Calculated properties

SnHg3Se4 [I4/mmm] | PET-OMat-S (machine-learned potential) (remark: without LO-TO splitting) | highest Γ-point phonon frequency 127 cm⁻¹
Zr4SnS7Se3 [P3m1] | PET-OMAD-S+D3(BJ) (machine-learned potential) | ΔEf -1.37 eV per atom
CaIn2BaCl6 [R3] | PET-OMAD-S (machine-learned potential) | lowest zone-center optical phonon frequency (negative if imaginary) 44.69 cm⁻¹
In₂F₃ [#12], +0.75% biaxial strain in the (001) plane | HSE | calculated band gap Eg 2.08 eV